Calculated properties

Calculations on Ca2(BO3)Cl [No. 14] (at a temperature of 600 K) with DFT-r2SCAN yield a lattice thermal conductivity (κ_l) along [100] of 2.1 W/m-K, a κ_lat (b axis) of 2.2 W/m-K and a κ_ph ∥ c of 1.8 W/m-K.
Calculations on AgInSnTe4 [No. 82] with r2SCAN and r2SCAN+rVV10 (remark: signs depend on the cell's orientation) yield an ionic Pockels coefficient r41 of -1.58 pm/V, an ionic Pockels coefficient r63 of -0.84 pm/V, an ionic Pockels coefficient r51 of 1.74 pm/V and an ionic Pockels coefficient r13 of 0.30 pm/V.
With r2SCAN and r2SCAN+rVV10, we obtain for C6H6CaCl2N2O [No. 7] an optical permittivity ε_opt of 2.65, an ε_ion of 1.51, a refractive index n of 1.63, a birefringence magnitude of 0.207, a sub-bandgap reflectance of 0.057 and an electronic polarisability of 19.8 Å³ per formula unit.
With DFT-r2SCAN, we obtain for Mn2Al3 [No. 213] a mean α_L (100 K) of 8.4 ×10⁻⁶ K⁻¹, a mean α_L (200 K) of 14.8 ×10⁻⁶ K⁻¹, a mean α_L (300 K) of 16.9 ×10⁻⁶ K⁻¹, a mean α_L (400 K) of 17.8 ×10⁻⁶ K⁻¹, a mean α_L (500 K) of 18.2 ×10⁻⁶ K⁻¹ and a mean α_L (700 K) of 18.6 ×10⁻⁶ K⁻¹.